Formula & Space group & System & Theory & Remark & Result \\
\hline
the reaction MoBr4* + SiH3* → MoBr3* + SiH3Br* on Si-terminated Mo5Si3(110) & - & - & harmonic transition-state theory on r2SCAN+rVV10//rev-vdW-DF2 & the same calculation in rev-vdW-DF2 missed its lab check on barriers; close to its periodic image, so may depend on the cell's size & log10 of the forward rate constant in s⁻¹ at 200 °C, per site at unit coverages 0.2; log10 of the forward rate constant in s⁻¹ at 300 °C, per site at unit coverages 2.4; log10 of the forward rate constant in s⁻¹ at 400 °C, per site at unit coverages 3.9; log10(k$_{rev}$/s⁻¹) at 300 °C, per site at unit coverages -8.8 \\
In-Ga-Zn oxide (amorphous, 1:1:2 metal atomic ratio) & - & O atom (neighbours Ga at 1.93 Å (which has 3 O), Zn at 1.96 Å (4 O), In at 2.13 Å (5 O), Zn at 2.25 Å (5 O); 3.06 Å from the defect) at an O vacancy (charge 0; the missing O was bonded to 2 Ga and 1 Zn; nearest metals Ga at 1.5 Å, Ga at 1.7 Å, Zn at 2.0 Å, Zn at 3.5 Å and Ga at 3.6 Å), broadening = 1 eV, energy calibrated to expt. ZnO peak & r2SCAN with a full core hole & such values missed their lab check; a learned potential made the glass & rising-edge energy at 0.25 Mb in the O K-edge absorption spectrum 531.64 eV; centre of gravity of the oxygen K-edge X-ray absorption spectrum over 528–548 eV 538.67 eV; O K-edge XANES peak energy (peak 1 of 3) 534.1 eV; energy of the 2nd of 3 peaks in the O K-edge XANES 538.7 eV; O K-edge absorption peak energy (3rd of 3 peaks) 543.2 eV \\
antipolar orthorhombic (Pbca) HfO2 with N on 1.56% of the anion sites and H on 1.56% of the anion sites & - & σ = 0, Hf$_{32}$O$_{62}$NH supercell & HSE06 on r2SCAN+rVV10 geometries & not checked against measurements & ΔE relative to the polar Pca2_1 phase -12.4 meV per formula unit \\
hydroxylated monoclinic HfO2(-111), with 2.3 terminal OH and 2.3 bridging OH per nm² & - & band of the Hf-O stretch of OH bonded to Hf (one mode per cell) at the reacting site after the step O-H* + O-Hf(OH)3* → (O)2Hf(OH)2* + H2O (earlier: HfCl4 binds at O-H and loses Cl as HCl, then H2O replaces the grafted group's Cl with OH, releasing HCl (three times)), 1.3 nm² cell & r2SCAN+rVV10 & such values missed their lab check in r2SCAN+rVV10; the product may have lower forms & ω$_{harm}$ 691 cm⁻¹; harmonic frequency with H replaced by D 668 cm⁻¹ \\
S-for-Co substitution at the coincidence-site-lattice interface of CoSi$_{2}$(111) (Si-terminated) and Ti(0001) & - & most open Co site substituted, 1 solute/0.86 nm², supercell of 7:12 surface cells, relative rotation 10.9°, strain in Ti -2.2% and -2.2% & DFT (r2SCAN) & not checked against measurements; an idealized interface, with no sites tried inside the Ti; the partner has distorted; a lower, rearranged form isn't counted; may depend strongly on the coverage; the host has moments that may be an artifact; the interface was relaxed in a higher electronic state & segregation energy from substitutional solution in the CoSi$_{2}$ bulk (negative when the solute is bound) 0.16 eV \\
platinum dialuminide & Fm$\bar{3}$m & S bound to the Al vacancy & r2SCAN+rVV10 on rescaled r2SCAN geometries & not checked against measurements; the lowest interstitial has a host atom off its site, which may take a high barrier to reach; in the undisturbed crystal it would dissolve less, bind to vacancies much more strongly and perhaps move faster & log10 of the vacancy-to-host-atom ratio at which half of the sulfur is trapped at 100 °C -9.5; log10 of the vacancy-to-host-atom ratio at which half of the sulfur is trapped at 400 °C -5.1; log10 of the vacancy-to-host-atom ratio at which half of the sulfur is trapped at 800 °C -3.1 \\
a shorted capacitor of polar (Pca21) Hf0.5Zr0.5O2 (001) between W(110) electrodes & - & 10 cation planes thick, ordered alloy, bcc W strained to fit the film, abrupt single-domain model, polarization counted from cubic fluorite & PBEsol with a finer k-mesh on r2SCAN+rVV10 geometries & the same calculation in r2SCAN+rVV10 missed its lab check; includes any change in the interface's bonding & ferroelectric modulation of the electron barrier height (polarisation away from minus towards the electrode) -0.44 eV \\
diamond (carbon) & - & substitutional Be adjacent to a lattice vacancy, lowest-energy configuration for each charge state & HSEsol & - & algebraically smallest eigenvalue of P$_{ij}$, the elastic dipole tensor, in the -1 charge state with E$_{F}$ at the valence-band edge (positive if the crystal expands) -16.5 eV; intermediate principal value of the elastic dipole tensor (positive = expansive) for charge state -1, Fermi level at the VBM 5.8 eV; largest principal value of the elastic dipole tensor in charge state -1 with the Fermi level at the VBM (positive for lattice expansion) 16.3 eV \\